## SnAgMg in F-43m, cubic
LDA results
remark: doubtful: it includes the strain energy of another functional's geometry
formation energy: -0.17 eV/atom

## PtK<sub>2</sub>Sb<sub>2</sub> in Cmcm, orthorhombic
HSE results
formation energy: -0.57 eV/atom

## GaRbBr<sub>6</sub> in P1, triclinic
LAK results
remark: doubtful: it includes the strain energy of another functional's geometry
formation energy: -1.21 eV/atom

## UAsS in P4/nmm
rVV10 results
formation energy: -1.27 eV/atom